DFT results

formula	method	K0 [GPa]
half-Heusler HfCoSb	LAK	139